(10-10)-oriented trigonal Ni₂Pd surface (space group P-3m1, no. 164), 6.7 Å film / r²SCAN / D(E) averaged from about 0.2 eV below to about 0.2 eV above E_F: 0.885 states/eV per atom / spin polarisation near the Fermi level: -63.20 % / maximum site-projected spin moment: 1.122 μB
(10-10)-oriented hexagonal SnPd₂Ca surface (space group P6₃/mmc, no. 194), 11.8 Å film / SCAN+rVV10 / D(E) averaged from about 0.2 eV below to about 0.2 eV above E_F: 0.536 states/eV per atom